Within RPBE on r2SCAN geometries, vacancy-mediated migration of Re in cubic nickel monoaluminide [Pm-3m, #221] (occupying the Ni lattice site, associated with a missing Ni atom) (remark: not checked against measurements; activation energies built on it missed their lab check) is found to have a migration barrier (in all three dimensions) of 3.34 eV and a top of the highest hop in which the guest moves (above the lowest guest-vacancy pair) of 3.34 eV.

gaseous Ru(EtCp)Me(CO)2 (name: dicarbonyl(ethylcyclopentadienyl)(methyl)ruthenium) was studied in binary-encounter-Bethe (BEB) theory on G0W0 levels//ωB97X-D3(BJ) (remark: not checked against measurements), where its peak total electron-impact ionization cross section equals 33.2 Å² and its electron energy at the peak of the ionization cross section equals 76 eV.

Within HSE06 ΔSCF on r2SCAN+rVV10 geometries, an O atom (bonded to C and Hf, and to Hf of the surface; one of 2 alike) of intact adsorbed Hf(OiPr)4 on hydroxylated monoclinic HfO₂(-111) surface (2.3 terminal OH/nm², 2.3 bridging OH/nm²) (areal coverage of 0.57 per square nanometer) (remark: its lab check passed, but had no case like this) is found to have a core-level O 1s binding energy (from the vacuum level of the adsorbate-free surface, calibrated to one measured line) of 536.24 eV and a core-level O 1s binding-energy shift (relative to the substrate's own line) of 1.05 eV.

Within r2SCAN+rVV10, N₂/TiN(111) (Ti-terminated, clean) (undissociated, 1.08 molecules/nm²) (remark: the slab's magnetism is unchecked; the slab's magnetism is probably much exaggerated) is found to have a deformation energy of the surface of 0.61 eV, a deformation energy of the adsorbate of 2.89 eV, an interaction energy of the deformed adsorbate and surface of -6.81 eV, a nonlocal dispersion term of the adsorption energy of -0.18 eV, a zero-point energy change on adsorption of 0.05 eV and a highest harmonic wavenumber of the adsorbate of 1056 cm-1.

An O atom (neighbours Ga at 1.86 Å (which has 4 O), Ga at 1.89 Å (5 O), In at 2.10 Å (5 O); 2.72 Å from the defect) at an O vacancy (charge 0; the missing O was bonded to 2 Ga; nearest metals Ga at 1.6 Å, Ga at 1.7 Å, Ga at 2.6 Å, In at 3.3 Å and In at 3.5 Å) in non-crystalline In-Ga oxide of metal composition In:Ga = 1:2 was studied in LAK with a full core hole on r2SCAN geometries (remark: such values missed their lab check; a learned potential made the glass), where its shift of the onset of the O K-edge absorption (relative to the same atom without the defect) equals -0.05 eV and its shift of the centroid of the O K-edge absorption (relative to the same atom without the defect) equals 0.25 eV.

Within LDA on r2SCAN+rVV10 geometries, free-standing TiO₂ in the rutile structure (P42/mnm, (110) slab, thickness = 6 cation layers) (p(2×1), clean surfaces, 2 Y on Ti sites plus 1 O vacancy per 38 Å², dopants one cation layer below the surface) (remark: the same calculation in r2SCAN+rVV10 missed its lab check) is found to have a segregation energy from the film's middle (negative if favorable) of -0.208 eV per Y.

Within binary-encounter-Bethe (BEB) theory on G0W0 levels//ωB97X-D3(BJ), gaseous TeMe (name: methyltellurium) (remark: not checked against measurements) is found to have a total electron-impact ionization cross section at 50 eV of 9.17 Å², a total electron-impact ionization cross section at 70 eV of 9.02 Å², a total electron-impact ionization cross section at 100 eV of 8.26 Å², a total electron-impact ionization cross section at 200 eV of 6.03 Å², a total electron-impact ionization cross section at 500 eV of 3.32 Å² and a total electron-impact ionization cross section at 1000 eV of 1.96 Å².

An In atom (bonded to 5 O; to 6 O without the defect; 3.11 Å from the defect) at interstitial H (charge -1; as a hydroxyl; nearest metals Zn at 2.5 Å, In at 2.7 Å, In at 2.9 Å, In at 2.9 Å and In at 3.1 Å) in amorphous In-Zn oxide (In:Zn = 5:1) was studied in DFT (r2SCAN) (remark: such values missed their lab check, which had only other elements; a learned potential made the glass; it may ionize in a larger cell; metals trap two of the electrons, and in HSE06 such forms are almost never as stable as charge +1; includes a lasting rearrangement of the glass), where its quadrupole coupling C_Q of ¹¹⁵In equals -262 MHz and its field-gradient asymmetry η equals 0.79.

A surface N atom (bonded to H and Si, and to Si of the adsorbate; donating an H bond to N; level with the adsorbate-free surface's top heavy atom) beside the adsorbed product of the step N-SiH2(NEt2)* + NH2 → N-SiH(NH2)(NEt2)* + H (earlier: SiH2(NEt2)2 binds at N-H and loses NEt2 as HNEt2) on β-Si3N4(0001) with 6.0 NH2 and 6.0 NH per nm² (coverage 0.67 per nm²) was studied in r2SCAN ΔSCF on r2SCAN+rVV10 geometries (remark: its lab check passed, but had no case like this; the product may have lower forms), where its core-level N 1s binding energy (from the vacuum level of the adsorbate-free surface, calibrated to one measured line) equals 401.28 eV, its core-level N 1s binding-energy shift (relative to the substrate's own line) equals 0.86 eV, its initial-state part of the N 1s shift (relative to the substrate's own line) equals 0.40 eV and its final-state (screening) part of the N 1s shift (relative to the substrate's own line) equals 0.46 eV.

A complex of substitutional C and substitutional C in germanium (M_tot = 1 μ_B at q = -1, M_tot = 0 μ_B at q = -2) was studied in DFT (r2SCAN) (remark: the spin is unsure; the pair isn't bound at some charges; one charge would lose its carrier to a band; such values missed their lab check), where its relaxation energy (charge -1, from the geometry of charge -2) equals 0.08 eV, its Huang Rhys factor (charge -1, from the geometry of charge -2) equals 3.9, its effective phonon energy (charge -1, along the -1/-2 configuration coordinate) equals 21 meV, its relaxation energy (charge -2, from the geometry of charge -1) equals 0.09 eV, its Huang Rhys factor (charge -2, from the geometry of charge -1) equals 4.1 and its effective phonon energy (charge -2, along the -1/-2 configuration coordinate) equals 22 meV.

monoclinic (P21/c) Hf0.25Zr0.75O2 with Sc on 12.5% of the cation sites and compensating vacancies on 3.12% of the O sites (stress-free, one quasi-random Zr21Hf7Sc4O62 cell) was studied in hybrid DFT (HSE06) (remark: not checked against measurements), where its mean optical permittivity equals 4.34.

Znᵢ migration in hexagonal tantalum(III) nitride [P-6m2, #187] was studied in DFT (r2SCAN), where its Bader charge of Zn (at the transition state) equals 0.35 e, its magnetic moment of Zn (at the transition state) equals 0 μB, its relaxation volume (at the transition state) equals 23.3 Å³, its shortest Zn-N distance (at the transition state) equals 1.84 Å and its shortest Zn-Ta distance (at the transition state) equals 2.26 Å.

Within rev-vdW-DF2, the reaction HCHO* → CH2* + O* on Mo(110) precovered with 1.7 C6H6 per nm² (1.75 nm² cell) (remark: this method missed its lab check on clean surfaces' barriers) is found to have an activation barrier from the adsorbed reactant of 0.44 eV and a reverse activation barrier from the separately adsorbed products of 2.04 eV.

the cleavage of the Ge–Si bond by aqueous HF₂⁻ in the GeH₂F-SiH₃ cluster model of SiGe (extra explicit waters: 3, etchant: 1 M, mechanism: associative) was studied in PBE0-D3(BJ)/SMD//B3LYP-D4 (remark: this method missed its lab check; no saddle was found, so a constrained structure stands in for it), where its Gibbs energy of the first transition state relative to the separated reactants (Ge-F forms and H transfer, 25 °C) equals 32.6 kJ/mol and its Gibbs energy of the second transition state relative to the separated reactants (Ge-Si breaks, 25 °C) equals 152.9 kJ/mol.

the dissociation of adsorbed H₂O into adsorbed OH and H on the Al/Ru-terminated RuAl(110) surface was studied in r2SCAN+rVV10//rev-vdW-DF2 (remark: the same calculation in rev-vdW-DF2 missed its lab check; the slab's lower magnetic state isn't used), where its activation barrier from the adsorbed reactant equals 0.61 eV and its energy of the transition state relative to the gas-phase reactant equals -0.05 eV.

the aqueous cleavage of the Si-Si bond of Si(SiH3)2F-SiH3 (a cluster model of silicon) by water (helped by NH3) (3 further explicit waters, etchant at 1 mol/L, associative path) was studied in ωB97M-V/C-PCM//B3LYP-D4 (remark: this method missed its lab check), where its Gibbs energy barrier at 25 °C (largest rise from the reactants or any minimum reached first) equals 52.0 kJ/mol and its log10 of the Eyring rate per bond in s⁻¹ (25 °C, 1 mol/L of etchant) equals 3.7.

An O atom (bonded to 1 In, 2 Ga and 1 Zn at 1.90 to 2.32 Å) in amorphous In-Ga-Zn-O (In:Ga:Zn = 2:1:3) (pristine structure from quench run 7) was studied in HSE06 on r2SCAN geometries (remark: such values missed their lab check; a learned potential made the glass), where its quadrupole coupling C_Q of ¹⁷O equals -1.53 MHz.

Within r2SCAN+rVV10, the reaction O-H* + O-Co(iPr-amd)* → (O)2Co* + HiPr-amd (later ligand exchange; following O-H* + Co(iPr-amd)2 → O-Co(iPr-amd)* + HiPr-amd; the grafted Co is bonded to one O of the surface; iPr-amd = N,N'-diisopropylacetamidinato) on amorphous SiO₂ with 4.1 OH/nm² (surface cell area 1.45 nm²) (remark: not checked against measurements; may be largely strain; one patch of a glass that a learned potential made; the reference surface isn't in its lowest form) is found to have a desorption energy of the gaseous product of 2.31 eV.

Within DFT (r2SCAN), an O atom (bonded to 2 In and 2 Zn; 3.03 Å from the defect) at interstitial H (charge -1; as H on metal; nearest metals In at 1.9 Å, Zn at 2.0 Å, In at 2.2 Å, In at 3.0 Å and In at 3.4 Å) in non-crystalline In-Zn oxide of metal composition In:Zn = 1:1 (remark: such values missed their lab check; a learned potential made the glass; usually not the lowest form at this charge; includes a lasting rearrangement of the glass) is found to have a quadrupole coupling C_Q of ¹⁷O of 2.84 MHz and a field-gradient asymmetry η of 0.20.

the Ba₄Zr₃O₁₀ member of the Ruddlesden-Popper homologous series ((001)-oriented film under -2% biaxial strain, space group Cmce (No. 64), ideal RP cell setting with a ≤ b) was studied in PBEsol on r2SCAN+rVV10 geometries (remark: not checked against measurements; the Ruddlesden-Popper cell can't hold tilts that may lower it), where its mean Born effective charge of O along a equals -2.90 e, its mean Born effective charge of O along b equals -2.90 e and its mean Born effective charge of O along c equals -2.80 e.

A complex of Cl incorporated on the O sublattice and N incorporated on the O sublattice in beta-gallium sesquioxide [C2/m, #12] (charge +1, spin 1/2, on the O site with 3 Ga at a mean 1.91 Å and the O site with 3 Ga at a mean 1.87 Å, about C1 symmetry, nucleus: Ga with 4 O at 1.82 to 1.88 Å, 3.4 Å from the atom with the most spin) was studied in r2SCAN on HSE06 geometries, where its quadrupole coupling eQVzz/h of ⁶⁹Ga equals 17.6 MHz and its net spin on the atom (in its Voronoi cell) equals -0.001 electrons.

Within transition-state theory on r2SCAN+rVV10, the reaction AsH2C(CH3)3(g) → AsHC(CH3)3* + H* (dissociative adsorption; AsHC(CH3)3 goes to the Ga atom and H to the As atom) at two bonded surface atoms (bare Ga and bare As) on clean GaAs(111)A-(2×2) surface (surface cell area 1.66 nm²) (remark: this method missed its lab check on barriers) is found to have a log10 of the rate constant of crossing the barrier in s⁻¹ (from the adsorbed state, 400 °C) of 4.8, a log10 of the rate constant of crossing the barrier in s⁻¹ (from the adsorbed state, 550 °C) of 6.3 and a log10 of the rate constant of crossing the barrier in s⁻¹ (from the adsorbed state, 700 °C) of 7.3.

The recoil ejection of O from the surface of Si₀.₅Ge₀.₅(100)-(2×1) with one H on each dimer atom, then O added at 6.5 per nm² (0 K, 1.22 nm² cell, one trajectory: O kicked outward along the normal with 11.4 eV, 1 O-Ge and 1 O-Si bonds to the surface, 1.23 Å below the topmost atom) was studied in r2SCAN molecular dynamics, where its force pulling the O back (at 4.67 fs) equals 3.96 eV/Å, its force pulling the O back (at 9.81 fs) equals 5.81 eV/Å, its force pulling the O back (at 14.9 fs) equals 4.70 eV/Å, its force pulling the O back (at 22.41 fs) equals 3.40 eV/Å, its force pulling the O back (at 31.24 fs) equals 2.39 eV/Å and its force pulling the O back (at 44.22 fs) equals 1.67 eV/Å.

a silicon dangling bond back-bonded to three oxygen atoms near the interface of SiO₂ with Si(110) (4.3 Å into the amorphous SiO2 from interface 2, total charge 0, reaction: Si• + NH3 → Si-NH2 + H) was studied in HISS + transition-state theory with a kT/h prefactor (remark: one path at one site in one model; the bonds that change differ from those named; an end point may not be fully relaxed; not checked against measurements), where its log10 of the zero-point-corrected reverse rate per second (at 125 °C) equals 5.9 and its log10 of the zero-point-corrected reverse rate per second (at 400 °C) equals 9.0.

Within DFT (r2SCAN), an O atom (bonded to 2 In, 1 Ga and 1 Zn; 3.54 Å from the defect) at interstitial H (charge +1; as a hydroxyl; nearest metals Ga at 2.3 Å, Zn at 2.5 Å, In at 2.6 Å, Ga at 3.0 Å and In at 3.2 Å) in amorphous In-Ga-Zn-O (In:Ga:Zn = 2:3:1) (remark: such values missed their lab check; a learned potential made the glass) is found to have a quadrupole coupling C_Q of ¹⁷O of -2.34 MHz and a field-gradient asymmetry η of 0.82.

Within HSE06 on r2SCAN geometries, an In atom (bonded to 6 O; 3.22 Å from the defect) at an O vacancy (charge +2; the missing O was bonded to 2 In and 1 Ga; nearest metals Ga at 1.9 Å, In at 2.5 Å, In at 2.8 Å, In at 3.2 Å and In at 3.6 Å) in non-crystalline In-Ga oxide of metal composition In:Ga = 2:1 (remark: such values missed their lab check, which had only other elements; a learned potential made the glass; includes a lasting rearrangement of the glass) is found to have a quadrupole coupling C_Q of ¹¹⁵In of 176 MHz.

CF₂ on GaN(10-10) with full OH coverage of the top Ga atoms and full H coverage of the top N atoms (one per atom) (undissociated, 1.01 molecules/nm²) was studied in r2SCAN+rVV10 (remark: at best metastable, as a reacted form is lower in r2SCAN+rVV10; a bond of the surface opens), where its net Bader charge on the adsorbate equals -0.20 e and its vacuum level shift on adsorption equals 0.29 eV.

Within rev-vdW-DF2, the reaction SiH2I2* → SiHI2* + H* on Si-terminated Mo3Si(110) precovered with 7.4 Br per nm² (1.35 nm² cell) (remark: not checked against measurements; the layer rearranges into a higher form than its reference, and a lower one may exist; an adsorbed state may be short-lived) is found to have a reaction energy (each species adsorbed separately) of 0.65 eV.

Sn-O bond breaking by H₃PO₄(aq) in SnO₂ modeled as a Sn(OH)₃-OSn(OH)₃ cluster (no further explicit waters, etchant at 1 mol/L, a path on which the metal first binds the new group) was studied in ωB97M-V/SMD//B3LYP-D4 (remark: this method missed its lab check; includes the metal's uptake of water; the metal may hold too few waters; forms with a further bridge, which can be much lower, were left out), where its electronic energy of the third intermediate relative to the separated reactants (with the bond whole and a new group other than water on the metal) equals -99.8 kJ/mol, its electronic energy of the fourth transition state relative to the separated reactants (Sn-O breaks) equals -74.5 kJ/mol and its electronic energy of the product complex relative to the separated reactants equals -75.9 kJ/mol.

Au at an interstitial site in γ-indium(II) selenide was studied in DD-RSH-CAM, where its distance from the Au atom to its nearest neighbour, Se (charge +1) equals 2.41 Å and its distance from the Au atom to its nearest neighbour, In (charge -1) equals 2.76 Å.

Within HSE06 on r2SCAN+rVV10 geometries, Sc- and V-codoped o-HfO₂ (Pca2₁), Sc at 9.38% and V at 9.38% of the cation sublattice (σ = 0, Hf₂₆Sc₃V₃O₆₄ SQS (one configuration), homogeneous P reversal through Pbcm, O anions traversing the metal planes) (remark: not checked against measurements) is found to have a switching barrier of 161.6 meV per formula unit.

iridium interstitial in amorphous MgSiO₃ (q = +3, EF = Eg/2 above the VBM, average of the lowest-energy sites of all cells) was studied in DFT (r2SCAN) (remark: not checked against measurements; a learned potential made the glass), where its solution energy (against bulk Ir) equals 6.23 eV and its solution energy (against a free Ir atom) equals -0.88 eV.